Simulation summary

SevenNet-l3i5 (machine-learned potential) gives Pd5Sn (space group R32) a C44 of 30.05 GPa, a Voigt-Reuss-Hill Poisson ratio ν_VRH of 0.398, a polycrystalline longitudinal elastic wave velocity v_l of 4.311 km/s, a v_t (polycrystal) of 1.778 km/s and an elastic Debye temperature θ_D of 236.5 K.
PBEsol gives Au3Sn4 (100) (space group C2/m) (7.5 Å thick film) a computed bandgap energy of 0.0 eV.
HSE06 predicts that a neutral tellurium vacancy (V_Te) in Hg2STe (space group I-42d) (32-atom simulation cell) has a computed width of the largest electronic gap close to E_F of 0.912 eV and a computed HOMO-LUMO gap of 0.912 eV.
PBEsol+DMFT gives As3BaMn3 (10-10) (space group P6_3/m) (15.0 Å thick film) a largest lasting magnetic moment of any d shell in the paramagnetic regime of 0.882 μ_B, a largest instantaneous d-shell magnetic moment of 2.204 μ_B and a quasiparticle mass enhancement 1/Z of 1.975.